Computed values

MgRu2Si (Cmcm, No. 63), 99Ru Mössbauer spectroscopy
functional: r2SCAN
δ(Ru) relative to metallic Ru: -0.37 mm/s
eQV_zz(Ru): 0.09 mm/s
EFG tensor eigenvalue V_zz for Ru: 1.19 ×10²¹ V/m²
electric field gradient asymmetry η at the ruthenium nucleus: 0.23

Ta5NbC4 (C2/m)
functional: r2SCAN
L* value: 77
a* (CIELAB colour): -1
b*: 3
chroma C*: 3

Mg4Pd5In (P4/mmm)
functional: r2SCAN
cell volume per atom: 16.1 A^3/atom

Ni4PtTi (P6/mmm, No. 191)
functional: r2SCAN
remark: With all its spins parallel, the crystal lies 0.61 meV per spin above this order in r2SCAN, which is far more than in the model. So its spins don't follow the model, and none of these values can be relied on
average nickel spin moment with its induced spin polarisation included: 0.40 μB

Sc2Cu2In (P42/mnm)
functional: r2SCAN
450 nm reflectance: 52 %
550 nm reflectance: 52 %
633 nm reflectance: 53 %
650 nm reflectance: 54 %

AsSe5Ti4 (C2/m, No. 12)
functional: r2SCAN
net spin moment: 0.00 μB per atom

HfNi9Zn2 (P4/mmm, No. 123)
functional: r²SCAN + SOC
orbital contribution to the Hf magnetic moment with spins oriented along the c axis: -0.003 μB
orbital moment μ_L of Hf for spins parallel to the a axis: -0.004 μB

AgBaCaF7 (P21/c, No. 14)
functional: r2SCAN
C46: -8.6 GPa

UTiNb2O10 (Fddd)
functional: r2SCAN
EFG tensor eigenvalue V_zz for Nb: 13.1 ×10²¹ V/m²
electric field gradient asymmetry η at the niobium nucleus: 0.77
magnitude of e²qQ/h at the Nb site: 101 MHz
highest Nb NQR frequency: 16.1 MHz

KO12Sb3Zn4 (R3, No. 146)
functional: r2SCAN
energy separation between the two highest valence bands: 0.00 eV

AlAsSZn (R3m, No. 160)
functional: r2SCAN
E_hull: 3 meV atom⁻¹
cohesive energy of the solid: 3.52 eV/atom
volumetric mass density: 3.89 g/cm3

Cu4GdIn (F-43m, No. 216)
functional: r2SCAN
average net Bader charge per Gd atom: 1.46 e
average net Bader charge per Cu atom: -0.34 e
average net Bader charge per In atom: -0.11 e